DFT results

crystal  symmetry  method  remark  enthalpy of mixing ΔH_mix from the P4/mmm end members ZrHg and PdHg [meV atom⁻¹]
ZrPdHg₂ intermetallic  P4/mmm  mBEEF  doubtful: the cell and its end members may not have kept one structure  32.46